Simulation summary

Within ωB97M-V//r2SCAN+rVV10, the reaction O-TaCl4* + BH3 → O-TaHCl3* + BH2Cl (ligand swap with a co-reactant; following O-H* + TaCl5 → O-TaCl4* + HCl; the grafted Ta is bonded to one O and one OH of the surface) on α-cristobalite SiO2(101) with 4.9 single silanols per nm² (1.63 nm² cell) (remark: not checked against measurements; the saddle may be that of another motion) is found to have an activation energy with respect to the adsorbed reactant of 0.98 eV, a transition state energy with respect to the isolated reactants of 0.20 eV, a reverse barrier from the adsorbed products of 0.40 eV and an overall activation energy, largest rise from any state to a later one, with desorption included of 1.27 eV.
La in place of Zr at the 180° domain wall on (010) in polar orthorhombic (Pca21) ZrO2 (with the tetragonal pattern kept and the polar layers in register, charge -1, defect at (0, 0, 0) of the non-polar parent's cell, one defect per 54 Å² of wall, wall moving with oxygen staying in its cation tetrahedron) was studied in LDA on r2SCAN+rVV10 geometries (remark: not checked against measurements), where its total barrier to moving the same area of domain wall with no defect present equals 0.174 eV.
Within CCSD(T)//PBE0-D3(BJ), the gas-phase reaction Al(iPr)3 + H2O → Al(iPr)2(OH) + C3H8 (remark: not checked against measurements; the reactants first form a complex; the barrier from the reactants' complex may be much higher) is found to have an enthalpy of activation at 298 K (one step, relative to separated reactants) of -18.6 kJ mol⁻¹.
A Ga atom (bonded to 4 O; to 5 O without the defect; 3.14 Å from the defect) at an O vacancy holding two H (charge 0; as two H on metals; the missing O was bonded to 3 Ga; nearest metals Ga at 1.7 Å, Ga at 1.9 Å, Ga at 2.1 Å, Ga at 2.9 Å and Ga at 3.2 Å) in glassy Ga2O3 was studied in LAK on r2SCAN geometries (remark: such values missed their lab check; a learned potential made the glass), where its gallium-71 quadrupolar coupling C_Q equals 21.6 MHz.
Within HSE, interstitial hydrogen near the interface between Si3N4 and Si(001) (1.5 Å into the amorphous Si3N4 from interface 1, bonded to 1 N at charge +1, bonded to 1 Si at charge -1, Fermi level at the VBM of Si, against H2 molecules) (remark: one site in one model; not checked against measurements) is found to have an E_f (q = +1) of -0.39 eV and an E_f (q = -1) of 1.68 eV.
Within rev-vdW-DF2, the reaction CH2N* → CH2* + N* on Si/Ti-terminated C54-TiSi2(131) (axes a < b < c) (remark: this method missed its lab check) is found to have an energy barrier for the surface reaction from the adsorbed initial state of 1.38 eV.
Within transition-state theory on PBE0-D3(BJ) with Lindemann falloff, the gas-phase reaction SiH3OCH(CH3)2 → CH3CHCH2 + SiH3OH (remark: the same calculation in ωB97M-V missed its lab check on main-group rates) is found to have a log10 k (s⁻¹) at 300 °C in 100 Pa N2 of -8.7.
the Rh(211) surface reaction step Al(CH3)3(s) + RhCl(PF3)2(s) → Al(CH3)3Cl(s) + Rh(PF3)2(s), with (s) denoting an adsorbed surface species was studied in r2SCAN+rVV10//rev-vdW-DF2 (remark: this method puts whole depositions too far uphill; a bond is so stretched that an adsorbate may be little more than its pieces; a pose with a barely broken bond is lower; the slab's lower magnetic state isn't used), where its reaction energy with each species adsorbed separately equals 0.88 eV.